{"compound": "Fe3TiO6", "space_group": "P1", "method": "r²SCAN+U", "formation energy [eV/atom]": -2.10}
{"compound": "CrPO4", "space_group": "I41md", "method": "r²SCAN+U", "formation energy [eV/atom]": -2.15}
{"compound": "Pt2GaI7", "space_group": "I41", "method": "r²SCAN+D4", "formation energy [eV/atom]": -0.25}
{"compound": "Os5Cu3", "space_group": "P-6m2", "method": "r²SCAN", "formation energy [eV/atom]": 0.12}
{"compound": "RbPdAuCl4", "space_group": "P21/c", "method": "r²SCAN+rVV10", "formation energy [eV/atom]": -1.03}
{"compound": "Ca3La2GeSb3", "space_group": "P63/mcm", "method": "r²SCAN", "formation energy [eV/atom]": -1.03}
{"compound": "Fe3(AsO4)2(OH)2", "space_group": "P-1", "method": "r²SCAN+U", "formation energy [eV/atom]": -1.50}
{"compound": "NaLiMnS2", "space_group": "P3m1", "method": "PBE", "formation energy [eV/atom]": -1.02}
{"compound": "ZrCCl8", "space_group": "P-1", "method": "r²SCAN+rVV10", "formation energy [eV/atom]": -1.20}
{"compound": "AgBi2F12", "space_group": "P-1", "method": "r²SCAN+rVV10", "formation energy [eV/atom]": -1.87}
{"compound": "Sr3ScAlP4", "space_group": "C2", "method": "r²SCAN", "formation energy [eV/atom]": -1.30}
{"compound": "Sr2BeAs2", "space_group": "Ibam", "method": "PBE", "formation energy [eV/atom]": -0.93}